Calculated properties

formula, case, functional, remark, "O K-edge XANES peak height (absolute cross section, peak 1 of 4) [Mb]", O K-edge XAS intensity at the top of peak 2 of 4 (as a cross section) [Mb], oxygen K-edge X-ray absorption cross section at peak 3 of 4 [Mb], σ_abs at the 4th of 4 O K-edge maxima [Mb]
low-density non-crystalline InGaZnO4 (mass density 5.53 g/cm³), "O atom (neighbours Zn at 1.95 Å (which has 4 O), Zn at 1.95 Å (4 O), Zn at 2.02 Å (4 O), Zn at 2.04 Å (4 O); 3.45 Å from the defect) at an O vacancy (charge 0; the missing O was bonded to 1 In, 1 Ga and 1 Zn; nearest metals Zn at 1.4 Å, Ga at 1.7 Å, In at 1.9 Å, Zn at 2.8 Å and Zn at 3.4 Å), smeared by 1 eV, energy axis anchored to the peak position measured for ZnO", r²SCAN with half a core hole, not checked against measurements; a learned potential made the glass, 1.06, 1.33, 0.82, 0.55